{"compound": "CdHgSeTe", "space_group": "P3m1", "system": "(11-20) surface, 4.4 Å film", "method": "DFT (PBEsol)", "valence band maximum below the vacuum level [eV]": 5.4}